According to r2SCAN with HSE06 band edges, a phosphorus interstitial in ZrO2 (space group Pca2_1) (best-case growth conditions for incorporation, μ_P = 0 eV with the elemental standard state as zero) (remark: a lower state may be missing; the guest may have taken a host atom's site; not checked against measurements) has a defect formation energy at the valence band maximum (q = -3) of 17.06 eV. At the HSE06 level, gold on the gallium site in corundum-type Ga2O3 (chemical potentials referenced to the elemental phases) (remark: not checked against measurements) shows a defect formation energy at the valence band maximum (q = -2) of 13.98 eV. According to r2SCAN with HSE06 band edges, interstitial F in HfZrO4 (space group P-1) (an ordered alloy, in the growth that favours it most, with chemical potentials relative to the elements of -2.81 eV for F) (remark: a lower state may be missing; the guest may have taken a host atom's site; not checked against measurements) has a defect formation energy at the valence band maximum (q = +1) of 0.50 eV. According to r2SCAN with HSE06 band edges + a polaron self-interaction correction, a sodium interstitial in Pb2ZrTiO6 (space group R3m) (best-case growth conditions for incorporation, μ_Na = -1.66 eV with the elemental standard state as zero) (remark: a lower state may be missing; not checked against measurements) has a defect formation energy at the valence band maximum (q = 0) of 3.36 eV. At the r2SCAN+rVV10 with HSE06 band edges level, a nickel interstitial in GaSb (best-case growth conditions for incorporation, μ_Ni = -0.53 eV with the elemental standard state as zero) (remark: an unsure finite-size correction; a lower state may be missing; the defect may not keep this charge in a larger cell; not checked against measurements) shows a defect formation energy at the valence band maximum (q = +3) of 2.75 eV and a defect formation energy at the valence band maximum (q = +1) of 2.03 eV. At the r2SCAN with HSE06 band edges level, a fluorine interstitial in Si2ON2 (space group Cmc2_1) (best-case growth conditions for incorporation, μ_F = -3.84 eV with the elemental standard state as zero) (remark: a lower state may be missing; not checked against measurements) shows a defect formation energy at the valence band maximum (q = +1) of 3.02 eV, a defect formation energy at the valence band maximum (q = 0) of 3.88 eV, a defect formation energy at the valence band maximum (q = -1) of 5.15 eV and a midgap formation energy of 1.84 eV. At the r2SCAN with HSE06 band edges level, iron on the magnesium site in MgO (under the most favourable growth conditions for the dopant, Δμ_Fe = 0 eV and Δμ_Mg = -3.06 eV relative to the elemental phases) (remark: not checked against measurements) shows a defect formation energy at the valence band maximum (q = +2) of -3.34 eV, a defect formation energy at the valence band maximum (q = +1) of -2.67 eV, a defect formation energy at the valence band maximum (q = 0) of 0.58 eV, a defect formation energy at the valence band maximum (q = -1) of 6.57 eV and a midgap formation energy of 0.58 eV. According to r2SCAN with HSE06 band edges, W on Ti's site in tetragonal PbTiO3 (space group P4mm) (in the growth that favours it most, with chemical potentials relative to the elements of -1.73 eV for W and -4.66 eV for Ti) (remark: not checked against measurements) has a defect formation energy at the valence band maximum (q = +2) of -3.31 eV and a midgap formation energy of -0.25 eV. At the r2SCAN with HSE06 band edges level, an iron interstitial in Cu2O (space group Pn-3m) (best-case growth conditions for incorporation, μ_Fe = -1.89 eV with the elemental standard state as zero) (remark: a lower state may be missing; not checked against measurements) shows a defect formation energy at the valence band maximum (q = +2) of 2.47 eV, a defect formation energy at the valence band maximum (q = +1) of 2.95 eV and a midgap formation energy of 3.96 eV. At the r2SCAN+rVV10 with HSE06 band edges level, Y on Cd's site in wurtzite CdSe (space group P63mc) (in the growth that favours it most, with chemical potentials relative to the elements of -3.31 eV for Y and 0 eV for Cd) (remark: not checked against measurements) shows a defect formation energy at the valence band maximum (q = +1) of -0.50 eV and a midgap formation energy of 0.29 eV. At the r2SCAN with HSE06 band edges + a polaron self-interaction correction level, tin on the tantalum site in ferroelectric LiTaO3 (under the most favourable growth conditions for the dopant, Δμ_Sn = -3.41 eV and Δμ_Ta = -8.51 eV relative to the elemental phases) (remark: not checked against measurements) shows a defect formation energy at the valence band maximum (q = 0) of 1.86 eV. According to r2SCAN with HSE06 band edges + a polaron self-interaction correction, interstitial As in ceria (CeO2) (space group Fm-3m) (in the growth that favours it most, with chemical potentials relative to the elements of 0 eV for As) (remark: a lower state may be missing; not checked against measurements) has a defect formation energy at the valence band maximum (q = +2) of -0.17 eV.